Computed values

With r²SCAN+rVV10, we obtain for LiBNH5 (Pbca) an electron effective mass along the c axis of 0.55 m_e, a m_e* along a of 0.61 m_e and an effective mass of electrons along the crystallographic b axis of 0.66 m_e.

With r²SCAN+rVV10, we obtain for Br5FTl2Zr (I4mm, tetragonal) an electron mass m* in the basal (ab) plane of 1.1 m_e and an electron effective mass along the c axis of 5.5 m_e.

With r²SCAN, we obtain for CuLiS2SeZr (Cmcm, orthorhombic) a m_e* along a of 0.28 m_e, an effective mass of electrons along the crystallographic b axis of 4.8 m_e and an electron effective mass along the c axis of 10 m_e.

Calculations on C13H7Cl3O2 (P-1, triclinic) with r²SCAN+rVV10 yield a m_e* (19° from [1−1−1]) of 4.9 m_e, a m_e* (18° from [111]) of 13 m_e and a m_e* (18° from [01−1]) of 41 m_e.

Calculations on CaFeO3 (P-1, triclinic) with r²SCAN+U yield a m_e* (8° from [10−1]) of 1.7 m_e, a m_e* (14° from [101]) of 4.9 m_e and a m_e* at 14° from the (010) plane normal of 23 m_e.

With r²SCAN+rVV10, we obtain for C16H12I2N4 (P21/c) an electron effective mass along the c axis of 10 m_e and an effective mass of electrons along the crystallographic b axis of 13 m_e.

With r²SCAN, we obtain for Ag2S2Se2SiSr (C2, monoclinic) an effective mass of electrons along the crystallographic b axis of 0.18 m_e, a m_e* at 8° from c of 0.27 m_e and a m_n* at 8° to the bc-plane normal of 0.43 m_e.

Calculations on GaPTeSe3 (P1) with r²SCAN+rVV10 yield a m_e* (14° from [111]) of 0.48 m_e, an effective mass m_n* for electrons 16° away from the a axis of 0.61 m_e and a m_e* (10° from [01−1]) of 0.80 m_e.